Simulation summary

| compound | system | theory | remark | Zn 2p XPS binding energy shift vs. the mean over Zn atoms in the defect-free film [eV] |
|---|---|---|---|---|
| amorphous InGaZnO₄ cooled from the melt at 270 K/ps | Zn atom (with a share of the trapped electrons; neighbours O at 1.84 and 1.98 Å; nearest metal Ga at 2.45 Å; 1.33 Å from the defect) at an O vacancy (charge 0; the missing O was bonded to 1 In, 1 Ga and 1 Zn; nearest metals Zn at 1.3 Å, Ga at 2.0 Å, In at 2.4 Å, Ga at 3.2 Å and Ga at 3.5 Å) | r2SCAN ΔSCF | not checked against measurements; a learned potential made the glass | 0.28 |